Calculated properties

HSE06 on r2SCAN geometries gives an O atom (bonded to 1 In, 1 Ga and 1 Zn; 2.87 Å from the defect) at an O vacancy holding two H (charge 0; as two H on metals; the missing O was bonded to 2 In, 1 Ga and 1 Zn; nearest metals In at 2.1 Å, Zn at 2.2 Å, Ga at 2.3 Å, In at 2.6 Å and Zn at 3.0 Å) in InGaZnO$_4$ with an amorphous structure (remark: such values missed their lab check; a learned potential made the glass) a quadrupole coupling C_Q of ¹⁷O of 5.55 MHz.